r²SCAN gives tetragonal V11ReSi4 (I-42m) a formation energy from the elements of -0.55 eV atom⁻¹.